First-principles data

Compound	Theory	Remark	Thermochemical threshold Eth(0 K) [eV]
gas-phase dissociative electron attachment e⁻ + Mo(tBu)F5 → MoF5 + tBu⁻	PBE0-D3(BJ)//ωB97X-D3(BJ)	not checked against measurements	1.09
gas-phase DEA pathway of SiCl(OH)₂ with SiCl(OH)⁻ as the ionic fragment and OH as the neutral fragment	CCSD(T)//ωB97X-D3(BJ)	not checked against measurements	3.02